- Sc2InAl3N6 (Pmm2), Zn substituting for Al (site 3 of 3), 1 in 12: DFT-r2SCAN net spin magnetisation per cell 1 Bohr magnetons, largest atomic spin magnetic moment 0.170 Bohr magnetons
- delta-Pd$_2$Al$_3$: optB88-vdW DOS within ~0.4 eV of E$_F$ 0.238 states/eV per atom
- Sc2CS (P63/mmc): DFT-PBEsol DOS within ~0.2 eV of E$_F$ 0.078 states/eV per atom
- monoclinic ordered ZrI$_2$Br$_{0.75}$Cl$_{0.25}$ (Cm): r²SCAN+D3(BJ) volume per atom 36.6 Å3/atom
- rhombohedral Bi$_2$Te$_3$ (R3m), isolated sheet, thickness of 3 layers: HSE06+D3 cleavage energy 0.24 J m-2
- (1 0 0)-oriented orthorhombic BiInSe$_3$ surface (Pnma), thickness t = 4.9 Å: DFT-HSE06 surface formation energy 0.19 J m-2
- tetragonal K$_5$PdO$_2$Br (P4/mmm), strontium incorporated on the potassium sublattice (10-fold site), on 1 of 20 sublattice sites: DFT-r2SCAN computed energy gap between occupied and unoccupied states 0.000 eV
- (1 0 0)-oriented tetragonal Ca$_4$FeO$_5$ surface (I4/m), thickness t = 3.7 Å: DFT-r2SCAN computed energy band gap 1.56 eV
- (1 0 0)-oriented tetragonal CrIr$_2$Rh surface (I$\bar{4}$m2), thickness t = 5.6 Å: r²SCAN+rVV10 total magnetic moment per atom 0.63 μB/atom
- tetragonal Ta$_2$WCu (P4/mmm): DFT-PBEsol DOS within ~0.2 eV of E$_F$ 0.860 states/eV per atom, mean Fermi velocity ⟨v$_F$⟩ 3.180 10⁵ m/s, Voigt–Reuss–Hill shear modulus 71.86 GPa, Young's modulus E in the Hill approximation 194.8 GPa, stiffness matrix element C11 323.1 GPa, stiffness matrix element C12 207.2 GPa
- monoclinic Bi$_2$Se$_3$O$_{10}$ (C2/c), phosphorus incorporated on the selenium sublattice (3-fold site), on 1 of 6 sublattice sites: DD-RSH-CAM computed max. energy gap near E$_F$ 3.752 eV, computed energy gap between occupied and unoccupied states 3.752 eV, net spin magnetisation per cell 1 Bohr magnetons, largest atomic spin magnetic moment 0.199 Bohr magnetons
- monoclinic YPt$_3$P (Pm), neutral platinum monovacancy (12-fold site), supercell size: 30 atoms: DFT-HSE06 DOS within ~0.4 eV of E$_F$ 0.409 states/eV per atom